Au [Fm-3m, #225], substitutional Ni dopant (NiAu); PBEsol on r²SCAN geometries (remark: not checked against measurements); Ni defect formation energy (reference: elemental bulk Ni): 0.40 eV